Computed values

Within r2SCAN, La2IrAgAl in P21/m is found to have a K0 of 59 GPa. Within r²SCAN+rVV10, Ba3Sr2CaTe6 in C2/m is found to have an average electron effective mass of 0.38 m0. Within r²SCAN+rVV10, CaAl4Te7 in Pmn21 is found to have a V/N of 34.4 Å³/atom. ScCmCl6 in C2 was studied in HSE06, where its theoretical bandgap equals 4.98 eV. Within r²SCAN with spin–orbit coupling, Fr2KMnF6 in I4/mmm is found to have a μ_orb of Mn (spins ∥ c) of -0.028 μB and a μ_orb of Mn (spins ∥ a) of -0.005 μB. Within r2SCAN, Mg2Fe3Ge in P63/mmc is found to have a mean Mg Bader volume of 6.1 Å^3, a mean Fe Bader volume of 18.5 Å^3 and a mean Ge Bader volume of 22.4 Å^3. C12H13ClO in Cc was studied in r²SCAN+rVV10, where its splitting of the top two valence bands equals 0.00 eV. Within r2SCAN, Sr3LaAl3TaO12 in Cmmm is found to have a slope of ln(magnetic moment) vs. ln(volume) of 1.26 and a K of 186 GPa. La2MgVO6 in P21/c was studied in r²SCAN+U, where its V/N equals 12.0 Å³/atom. CaY2In3 in P4/mmm was studied in r2SCAN, where its resistivity–mean free path product along the worst axis equals 21.8 ×10⁻¹⁶ Ω m². Within r2SCAN, Ba3TiIr2O9 in P63/mmc is found to have a Ti atomic magnetic moment μ(Ti) of -0.04 μB and an Ir atomic magnetic moment μ(Ir) of 0.48 μB. Within r2SCAN, Zr2Co15Ni2 in R-3m is found to have a net magnetization of 1.34 μB/atom. CeMn2GaO6 in R3 was studied in r²SCAN+U, where its Mn–O nearest-neighbor distance equals 1.92 Å, its Ga–O nearest-neighbor distance equals 1.98 Å and its Ce–O nearest-neighbor distance equals 2.27 Å. Y4MgNi in F-43m was studied in r2SCAN, where its slope of ln(magnetic moment) vs. ln(volume) equals 16.0 and its K equals 47.6 GPa. La8Ge5Sb in I-4 was studied in r2SCAN, where its net magnetization equals 0.00 μB/atom. Within r²SCAN+rVV10, CsCeNiS3 in Cmcm is found to have a net magnetization of 0.00 μB/atom. CaAl12Si4O27 in P-3 was studied in HSE06, where its theoretical smallest valence-to-conduction band separation at the same k-point equals 7.63 eV and its theoretical band gap with SOC equals 7.51 eV. Within r2SCAN, SrNi9P5 in P63/mmc is found to have a volume-normalised absorption cross-section of a small spherical particle in water over 400–700 nm of 18 μm²/μm³ and a volume-normalised absorption cross-section of a small spherical particle in water over 700–1350 nm of 5.9 μm²/μm³. C2H10Li2N2O8S2 in C2/c was studied in r²SCAN+rVV10, where its theoretical bandgap equals 6.46 eV. Within r2SCAN, Sc4CPS2 in P2/m is found to have a CIELAB lightness of 67, a CIE a* of -2, a CIE 1976 b* coordinate of 0.00 and a CIELAB chroma C* of 2. Ba2GaPuS5 in Cmc21 was studied in r²SCAN+rVV10, where its electron occupation of the 5p subshell per barium atom equals 6.0, its band center ε_5p − E_VBM of occupied Ba states equals -12.90 eV, its electron occupation of the 4s subshell per gallium atom equals 1.0, its band center ε_4s − E_VBM of occupied Ga states equals -8.41 eV, its electron occupation of the 4p subshell per gallium atom equals 1.7 and its electron occupation of the 6d subshell per plutonium atom equals 2.1. Within r2SCAN, Hf6MoIn5 in Cmmm is found to have an Im ε_inter at ħω = 3 eV of 17 and an Im ε_inter at ħω = 5 eV of 11. Within r²SCAN+rVV10, YbIn2Se4 in Cccm is found to have a V/N of 26.7 Å³/atom. Within r2SCAN, Li2Np3PuS6 in C2/m is found to have a Pu atomic magnetic moment μ(Pu) of 5.00 μB. Within r2SCAN, CeCo9Si4 in I4/mcm is found to have an electric field gradient Vzz at Si of -1.92 ×10²¹ V/m² and an electric field gradient asymmetry η at the silicon nucleus of 0.37. Within r²SCAN+rVV10, CsNaSeCl6 in P312 is found to have a mean Cs Bader volume of 38.9 Å^3, a mean Na Bader volume of 9.0 Å^3, a mean Se Bader volume of 13.5 Å^3 and a mean Cl Bader volume of 33.6 Å^3. K2NaPuF8 in I4/mmm was studied in r²SCAN+U, where its V/N equals 15.5 Å³/atom. The 237Np Mössbauer spectrum of Rb3Np2PuSe6 in C2/m was studied in r²SCAN+rVV10, where its Np IS vs. NpAl2 equals 24 mm/s. Zr2CuSi2 in C2/m was studied in r2SCAN, where its formation energy per atom equals -0.81 eV/atom. Within r²SCAN+rVV10, CsCaTmBr6 in P312 (remark: 4f levels left out) is found to have a theoretical bandgap of 5.33 eV. Ca2CrO4(IO3)2·H2O in P21/c was studied in r2SCAN, where its conduction-band density-of-states effective mass equals 20 m0, its conduction-band effective DOS at 300 K equals 2.3e+21 per cm³, its energy difference between the first and second conduction bands equals 0.00 eV, its hole effective mass mp* equals 26 m0, its hole DOS mass mdh equals 18 m0 and its effective valence band density of states (300 K) equals 1.9e+21 per cm³. Ir2Ge3 in R-3c was studied in r2SCAN, where its mean Bader effective charge QB of Ir equals -0.81 e and its mean Bader effective charge QB of Ge equals 0.54 e.